Simulation summary

Calculations on MoReS4 (space group P-6m2) with LDA (remark: doubtful: it includes the strain energy of another functional's geometry) yield an energy of formation of -0.8 eV/atom. With PBE, we obtain for Ni9Tl5B4 (space group P6/mmm) an energy of formation of 0.0 eV/atom. With SevenNet-l3i5 (machine-learned potential), we obtain for TaVTe2 (space group R-3m) (remark: doubtful: it relaxed to a cell whose proportions differ from the given one's by over 8%) an energy of formation of 0.2 eV/atom. With MACE-MPA-0 (machine-learned potential), we obtain for In3GaP4 (space group Amm2) (C2 order) an energy of formation of -0.3 eV/atom. Calculations on a sheet of AlBN2 with PET-OMAD-S (machine-learned potential) yield an energy of formation of -0.8 eV/atom. Calculations on an isolated sheet of HfNbSe2Te2 with PET-OMat-S (machine-learned potential) yield an energy of formation of -0.8 eV/atom. Calculations on HfSi3C3Sn (space group P3m1) with rev-vdW-DF2 yield an energy of formation of 0.0 eV/atom. With PET-MAD-S 1.6 (machine-learned potential), we obtain for Ag2HN (space group R3m) an energy of formation of 0.6 eV/atom. With r2SCAN, we obtain for Zr3W3C5 (space group Cm) an energy of formation of -0.6 eV/atom. With WC, we obtain for YInGa2O6 (space group R3) (remark: doubtful: it includes the strain energy of another functional's geometry) an energy of formation of -2.2 eV/atom. Calculations on Mg5S3SeTe (space group R3m) with PBE yield an energy of formation of -1.3 eV/atom. With r2SCAN+D3(BJ), we obtain for BiSbCl (space group Cm) (remark: doubtful: it includes the strain energy of another functional's geometry) an energy of formation of -0.4 eV/atom. Calculations on YPbPI2 (space group P-6m2) with PET-OMAD-S+D3(BJ) (machine-learned potential) yield an energy of formation of -0.6 eV/atom. With LDA, we obtain for Sn5S4Te (space group I4/m) an energy of formation of -0.4 eV/atom. With LDA, we obtain for Zr2TaC3 (space group P-3m1) an energy of formation of -0.9 eV/atom. Calculations on In3GaSbAs3 (space group Pmm2) with r2SCAN yield an energy of formation of -0.3 eV/atom. Calculations on ScAlO3 (space group I4/mcm) with PBEsol yield an energy of formation of -3.2 eV/atom. With PET-OMAD-S (machine-learned potential), we obtain for Zn2SSe (space group P3m1) an energy of formation of -0.7 eV/atom. Measurements on GaTe (C2/m) find a formation enthalpy of -78 kJ/mol (298 K, calorimetry). Calculations on GaTe (space group P63mc) with PET-OMAD-S (machine-learned potential) (remark: doubtful: it includes the strain energy of another functional's geometry) yield an energy of formation of -0.3 eV/atom. Calculations on CdZn2O3 (space group P3m1) with LDA (remark: doubtful: it includes the strain energy of another functional's geometry) yield an energy of formation of -1.4 eV/atom. Calculations on InGaSb2 (space group P3m1) with r2SCAN yield an energy of formation of -0.2 eV/atom. With optB88-vdW, we obtain for Ga2Te5 (space group I4/m) (remark: doubtful: it includes the strain energy of another functional's geometry) an energy of formation of -0.2 eV/atom. Calculations on Cr6RuIrN2 (space group P4/mmm) with r2SCAN+rVV10 (remark: doubtful: it includes the strain energy of another functional's geometry) yield an energy of formation of -0.1 eV/atom. With PBEsol, we obtain for Pb7SeTe6 (space group C2/m) an energy of formation of -0.4 eV/atom. With LAK, we obtain for MgCu6Zn (space group P4/mmm) (remark: doubtful: it includes the strain energy of another functional's geometry) an energy of formation of 0.0 eV/atom. In the lab, IrO2 (P42/mnm) shows a formation enthalpy of -241.5 kJ/mol (298 K). Calculations on rutile-type IrO2 with optB88-vdW yield an energy of formation of -1.2 eV/atom. In experiments on SiO2 (Fd-3m), the formation enthalpy is -906 kJ/mol, or -3.13 eV/atom (β cristobalite, 298 K). Calculations on high cristobalite (SiO2) with MACE-MPA-0+D3(BJ) (machine-learned potential) yield an energy of formation of -3.0 eV/atom. With RPBE, we obtain for GeSi2C2Sn (space group P3m1) (remark: doubtful: it includes the strain energy of another functional's geometry) an energy of formation of 0.5 eV/atom. Calculations on FeCo2Ni (space group P2/m) with LDA (remark: doubtful: it includes the strain energy of another functional's geometry) yield an energy of formation of 0.0 eV/atom. With LDA, we obtain for CdPbS2 (space group Pmmn) an energy of formation of -0.7 eV/atom. With r2SCAN+SOC, we obtain for InAl2As2Bi (space group P3m1) an energy of formation of -0.3 eV/atom. Calculations on a sheet of InOCl with PBE (remark: doubtful: it includes the strain energy of another functional's geometry) yield an energy of formation of -1.4 eV/atom.